Simulation summary

| crystal | space group | case | theory | remark | result |
|---|---|---|---|---|---|
| Cd₂Mg₂S₃Se | No. 25 | - | HSE | - | computed band gap 2.92 eV |
| Ag5BiO5 | C2/m | +0.8% biaxial strain in the (001) plane | r²SCAN | - | maximum distance from O to its first-shell neighbors 2.437 Å; out-of-plane strain ε⊥ for the (001) orientation -0.922 % |
| Ca5B3O9F | Cm | +6.75% shear strain between [100] and [010] | GGA-PBEsol | - | 50th-percentile optical transition energy 10.14 eV; elastic strain energy 7.382 meV atom⁻¹; shearing stress (τ) 2.814 GPa |
| RhCo4Ga5 | P4/mmm | +1% uniaxial strain along [001], other dimensions held | r²SCAN | - | electronic DOS in a window of about ±0.2 eV centered on the Fermi energy 0.416 states/eV per atom; spin polarisation of the electronic states near the Fermi level 30.15 %; largest local magnetic moment (spin contribution) 0.655 μB |
| CaAg2S2 | I41/amd | - | HLE17 | - | computed Eg^dir 2.611 eV |
| InMg₂SbO₆ | No. 146 | - | r²SCAN | - | c33 272.7 GPa; c44 87.55 GPa; Hill-averaged Poisson ratio 0.276; longitudinal acoustic velocity (polycrystalline average) 7.132 km s⁻¹; speed of sound (shear waves, polycrystal) 3.966 km s⁻¹; Debye temperature ΘD from the average sound velocity 587.9 K |
| ordered GaSe₀.₇₅S₀.₂₅ | No. 186 | at 3 GPa | AK13 | - | average electron effective mass 0.55 m₀ |
| In₂Au₄SbBi | No. 67 | - | rMS-RPBEl | doubtful: it includes the strain energy of another functional's geometry | energy relative to the ordered Fmmm structure 8.867 meV atom⁻¹ |